Computed values

[r²SCAN] Ba₃O₉Y₄ (space group R32): net spin moment = 0.00 μB/atom
[r²SCAN] ordered HgSn₀.₅Si₀.₅As₂ (space group I4̄): modulus of rigidity (G) = 29 GPa, Young's modulus E = 75 GPa
[the Boltzmann equation for a metal (on r2SCAN's electron-phonon coupling, with PBEsol's spin-orbit correction)] ZrReSi (space group P-62m): conduction-electron mean free path at 300 K calculated with r2SCAN plus any correction for spin-orbit interaction = 6.3 nm, phonon contribution to the electrical resistivity at 300 K at the r2SCAN level, with any spin-orbit coupling (SOC) correction included = 60.20 μΩ cm, 300 K resistivity of 8-nm-wide square nanowires from r2SCAN, corrected for spin-orbit interaction where applicable = 40.6 μΩ cm, Drude relaxation time at 300 K = 17.33 fs, ρ_max/ρ_min over directions (r2SCAN, SOC-corrected where applicable) = 3.93, phonon-limited resistivity at 300 K along the most conductive direction (r2SCAN, with any spin-orbit correction) = 30.29 μΩ cm
[r2SCAN with independent particles and HSE06's gap] β-BLuO₃, gap: HSE06, wavelength: 470, thickness: 500: variation of the optical absorption onset with polarisation = 0.06 eV, α(470 nm) = 0.00 per μm, photovoltaic efficiency limit for an absorber thickness of 500 nm = 0.0 %, independent-particle electronic dielectric constant = 3.16, Abbe number = 66.5
[Boltzmann equation in r2SCAN] Cu₃PS₂Se₂ (space group C2), temperature: 300: Tr(κL)/3 (r2SCAN, T = 300 K) = 3.01 W/(m·K), lowest principal lattice thermal conductivity at 300 K from the phonon Boltzmann equation with r2SCAN force constants = 2.77 W/(m·K), lattice thermal conductivity anisotropy ratio κ_max/κ_min at 300 K (BTE, r2SCAN) = 1.21, mean fractional phonon linewidth at T = 300 K from r²SCAN Boltzmann transport calculations = 3.91 %, fractional contribution of intermode tunnelling to κph at T = 300 K from the phonon Boltzmann equation in r2SCAN = 3.81 %
[r²SCAN] Ag₂S₂SnTe (space group Cmc2₁): electron-phonon coupling strength calculated with r2SCAN at a hole concentration of 0.1 per atom = 0.43, ω_log (r2SCAN, 0.1 holes/atom) = 6.6 meV, superconducting Tc from an anisotropic r2SCAN calculation at a hole concentration of 0.1 per atom = 0.4 K, superconducting Tc at 0.1 holes/atom (r2SCAN) = 0.4 K
[r²SCAN] GeLa₂Pt (space group P2₁/m): ΔHf = -1.10 eV atom⁻¹
[Boltzmann equation in the hybrid HSE06] monoclinic InNbO₄, temperature: 300: direction-averaged lattice thermal conductivity κ_lat at 300 K from the HSE06 phonon BTE = 9.18 W/(m·K), HSE06 Boltzmann-transport lattice thermal conductivity κl along the poorest-conducting direction at 300 K = 6.38 W/(m·K), κL anisotropy (max/min) at 300 K from the HSE06 phonon BTE = 1.84, mode-averaged relative phonon linewidth ⟨Γ/ω⟩ (HSE06 + BTE, 300 K) = 1.80 %, relative weight of the Wigner coherence term in κ_lat at 300 K (BTE with the HSE06 hybrid functional) = 4.34 %
[Boltzmann equation in r2SCAN+U] CuNiO₁₂V₄ (space group C2) (remark: without scattering by spins): maximum-to-minimum directional phonon thermal conductivity ratio at 300 K from r²SCAN+U = 1.64, smallest principal value of the r2SCAN+U lattice thermal conductivity tensor at 300 K = 1.71 W/(m·K), Tr(κph)/3 at 300 K from the phonon Boltzmann equation at the r2SCAN+U level = 2.20 W/(m·K)
[DD-r2SCANH] B₄C (space group Cm): theoretical bandgap energy = 4.08 eV; vs experiment: B4C (rhombohedral, R-3m): band gap 2.1 eV (298 K, listed as direct)
[vdW-DF-cx] 1T-PdTe₂: net spin moment = 0.00 μB/atom
[strained cells' stresses (r2SCAN+rVV10)] BaMgP₂Sr (space group Cmc2₁): longitudinal elastic modulus (AMSET input) = 76 GPa